When W substituting for Al in wurtzite aluminum nitride (P63mc, hexagonal) (charge -1, spin 2, about Cs symmetry, nucleus: Al with 4 N at 1.85 to 1.91 Å, 2.92 Å from the atom with the most spin, mean of 2 alike) is calculated with r²SCAN on HSE06 geometries (remark: sensitive to the k-mesh; the isotropic part lacks core polarization), the ²⁷Al Fermi contact coupling A_iso is 4.93 MHz and the axial part b of the aluminum-27 hyperfine interaction (A∥ = A_iso + 2b) is 1.10 MHz. When the reaction Si-O + H2 → Si-H + H-O of one molecule with one Si-O bond in amorphous-phase ZrSiO4 (lowest-lying among such bonds considered) is calculated with rev-vdW-DF2 on r²SCAN+rVV10 geometries (remark: barely checked against measurements; a learned potential made the glass; probably about 0.2 eV too low, to judge by coupled cluster on molecules; the search is unsure in glasses with a metal; the attacked bond doesn't fully break), the transition state energy ETS (referenced to the free gas and pristine glass) is 1.36 eV. When a freestanding nanowire (growth direction [100], diameter 2.04 nm) of iridium (Ir) (Fm-3m, cubic) (88 atoms in one repeat length) is calculated with RPBE on rescaled r²SCAN geometries (remark: not checked against measurements), the E − E_bulk per atom at 0 K is 0.493 eV per atom and the (E − E_bulk)/A at 0 K (A the nominal surface area) is 2.76 J m-2. We ran PBEsol on HSE06 geometries on B on Mg's site next to Ti on Mg's site in MgO (Fm-3m) (charge 0, spin 3/2, about C1 symmetry, nucleus: O with 1 B at 1.54 Å and 5 Mg at 2.08 to 2.33 Å, 4.44 Å from the atom with the most spin) (remark: a state with opposed spins is lower; the ground state is unsure) and found that its ¹⁷O isotropic hyperfine coupling constant is -24.7 MHz, its ¹⁷O anisotropic HFCC A_aniso (A∥ = A_iso + 2A_aniso) is -1.58 MHz, its quadrupolar coupling constant χ of oxygen-17 is -4.16 MHz and its spin-up minus spin-down electron count in the atom's Voronoi cell is 0.041 electrons. When the band of the O-H stretch of hydrogen-bonded OH bonded to Hf and In (one mode per cell) at the reacting site after the step O-H* + InMe3 → O-InMe2* + CH4 on hydroxylated monoclinic HfO2(-111) with terminal and bridging OH densities of 2.3 and 2.3 nm⁻² respectively (slab model with a cell area of 1.3 nm²) is calculated with rev-vdW-DF2 (remark: the product may have lower forms), the avg. bond length (stretching bonds) is 0.977 Å. We ran DFT-PBEsol on randomly placed Ge atoms on Al sites in Al (Fm-3m) (25.0 per 100 lattice sites) and found that its g(EF), electronic density of states per atom at the Fermi level is 0.41 states/(eV atom). When the bond-breaking step HCOOH* → HCOO* + hydrogen adatom on molybdenum (110) with a preadsorbed CO density of 10.7 nm⁻² (periodic surface cell of 1.12 square nanometres) is calculated with r²SCAN+rVV10//rev-vdW-DF2 (remark: not checked against measurements), the reaction energy E_rxn, non-interacting separate adsorbates is -0.98 eV. When Si–Si bond breaking in SiF3–SiH2CH3 by OH⁻ in aqueous medium, a molecular model of carbon-doped silicon (plus 3 explicit H2O, etchant conc. 1 M, proceeding associatively) is calculated with ωB97M-V/SMD//B3LYP-D4 (remark: this method missed its lab check), the gas-phase ΔEel part of the activation Gibbs energy at 25 °C is 79.1 kJ/mol, the continuum solvation component of the Gibbs free energy barrier at 25 °C is 29.6 kJ/mol, the zero-point energy contribution to the Gibbs free energy of activation at 25 °C is -9.2 kJ/mol, the thermal enthalpy contribution to the Gibbs free energy of activation at 25 °C is -0.8 kJ/mol and the activation entropy term −TΔS‡ at 25 °C is -2.3 kJ/mol. When an unsupported (001) nanosheet comprising 3 cationic layers of orthorhombic Pca21-ZrO2 (polar axis along c, 2 H2O adsorbed on each surface and 1 H⁺ transferred from the positive to the negative surface per 27 Å² cell) is calculated with PBEsol on r²SCAN+rVV10 geometries (remark: not checked against measurements; the bare film is only metastable), the total adsorption energy E_ads of H2O per cell, referenced to the clean film (negative = exothermic) is -7.846 eV. When vacancy-mediated migration of Hf in niobium (Nb) (Im-3m, cubic) (substituting for Nb, as a complex with a vacant Nb site) is calculated with RPBE on r²SCAN geometries (remark: not checked against measurements), the migration barrier in all three dimensions is 0.60 eV, the highest saddle-point energy for solute jumps, relative to the most stable solute–vacancy pair is 0.39 eV and the vacancy–solute binding energy, positive for attraction is 0.34 eV. We ran DFT-r2SCAN on Fe migration by the vacancy mechanism in TiB2 (P6/mmm) (on Ti's site, paired with a vacancy of Ti) (remark: not checked against measurements; may not be converged with the cell's size) and found that its vacancy–solute binding energy, positive for attraction is 0.04 eV. When silver substituted for silicon at the (011) twin boundary in MnP-structured NiSi (areal solute density 1.51 atoms/nm²) is calculated with r²SCAN + Landauer transport (remark: this method missed its lab check on pure metals' clean boundaries; the solute hardly binds there; the solute's site lies off the boundary plane; may not be converged), the increase in resistance-area product over the clean boundary is 0.55 fΩ m², the specific resistance (resistance × area) is 2.39 fΩ m², the average probability of electron reflection is 57.3 % and the Landauer–Büttiker conductance per unit area is 0.2400 ×10¹⁵ S/m².